Calculated properties

## 4H-SiC (space group P6_3mc), Cr interstitial defect, 4H polytype, charge +1, 1 unpaired electron, no free-carrier scattering, 1e20 defects/cm³
HSE06 (partly with r²SCAN force constants) + T-matrix and Boltzmann transport results
remark: the same calculation in r2SCAN missed its lab check on dopants that give free carriers; the defect's scattering is probably a little low; leaves out scattering by the defect's spin or reorientation
mean phonon-defect scattering rate (2 THz): 0.29 ns⁻¹
mean phonon-defect scattering rate (3 THz): 1.6 ns⁻¹
mean phonon-defect scattering rate (4 THz): 5.5 ns⁻¹
mean phonon-defect scattering rate (6 THz): 34 ns⁻¹
mean phonon-defect scattering rate (8 THz): 120 ns⁻¹
mean phonon-defect scattering rate (12 THz): 120 ns⁻¹

## bixbyite In2O3 (space group Ia-3), Cr-for-In substitution, C2-symmetric In site, neutral, 3 unpaired electrons, 1e20 defects/cm³
r²SCAN + T-matrix and Boltzmann transport results
remark: this method missed its lab check; leaves out scattering by the defect's spin or reorientation
mean phonon-defect scattering rate (0.5 THz): 0.0082 ns⁻¹
mean phonon-defect scattering rate (1 THz): 0.13 ns⁻¹
mean phonon-defect scattering rate (1.5 THz): 0.68 ns⁻¹
mean phonon-defect scattering rate (2 THz): 2.3 ns⁻¹
mean phonon-defect scattering rate (3 THz): 15 ns⁻¹
mean phonon-defect scattering rate (4 THz): 37 ns⁻¹

## cubic diamond (C), substitutional W atom, charge -1, 1 unpaired electron, no free-carrier scattering, 1e20 defects/cm³
HSE06 (partly with r²SCAN force constants) + T-matrix and Boltzmann transport results
remark: the same calculation in r2SCAN missed its lab check on dopants that give free carriers; leaves out scattering by the defect's spin or reorientation; rough, as its electronic state depends on the k-points; the force constants are rough
mean phonon-defect scattering rate (4 THz): 750 ns⁻¹
mean phonon-defect scattering rate (6 THz): 78 ns⁻¹
mean phonon-defect scattering rate (8 THz): 46 ns⁻¹
mean phonon-defect scattering rate (12 THz): 88 ns⁻¹
mean phonon-defect scattering rate (16 THz): 200 ns⁻¹
mean phonon-defect scattering rate (24 THz): 130 ns⁻¹

## BN (space group F-43m), interstitial C, charge -1, 1 unpaired electron, no free-carrier scattering, 1e20 defects/cm³
HSE06 (partly with r²SCAN force constants) + T-matrix and Boltzmann transport results
remark: the same calculation in r2SCAN missed its lab check on dopants that give free carriers; the defect's scattering is probably a little low; leaves out scattering by the defect's spin or reorientation; from a small supercell, whose images affect the defect strongly
mean phonon-defect scattering rate (3 THz): 0.29 ns⁻¹
mean phonon-defect scattering rate (4 THz): 1.1 ns⁻¹
mean phonon-defect scattering rate (6 THz): 9.6 ns⁻¹
mean phonon-defect scattering rate (8 THz): 180 ns⁻¹
mean phonon-defect scattering rate (12 THz): 130 ns⁻¹
mean phonon-defect scattering rate (16 THz): 130 ns⁻¹

## rhombohedral ZnInGaO4 (space group R3m), Au-for-In substitution, ordered model, charge +2, no free-carrier scattering, 1e20 defects/cm³
PBEsol (partly with r²SCAN force constants) + T-matrix and Boltzmann transport results
remark: the same calculation in r2SCAN missed its lab check on dopants that give free carriers; the defect's scattering is probably a little low; the change in the bonds probably reaches beyond the atoms calculated; the real, disordered material conducts heat much less well
mean phonon-defect scattering rate (0.5 THz): 0.046 ns⁻¹
mean phonon-defect scattering rate (1 THz): 0.68 ns⁻¹
mean phonon-defect scattering rate (1.5 THz): 3.6 ns⁻¹